{"formula": "Hf₂Zr₃Se₁₀", "sg": "C2/m, No. 12", "case": "+0.75% [010] uniaxial strain", "xc": "PBE", "cell parameter a [angstrom]": 12.59, "cell length b [angstrom]": 5.040, "lattice constant c [angstrom]": 11.94, "ρ_calc [g cm⁻³]": 7.039, "mean distance to the closest neighbouring atom [angstrom]": 2.687, "smallest first-neighbour distance of hafnium [angstrom]": 2.660}
{"formula": "Sc2AsPO8", "sg": "I-4m2", "case": "+0.75% biaxial strain in the (001) plane", "xc": "r²SCAN", "cell parameter a [angstrom]": 6.729, "lattice constant c [angstrom]": 5.942, "ρ_calc [g cm⁻³]": 3.997, "mean distance to the closest neighbouring atom [angstrom]": 1.709, "smallest first-neighbour distance of scandium [angstrom]": 2.134, "largest Sc–ligand distance in the first coordination shell [angstrom]": 2.323}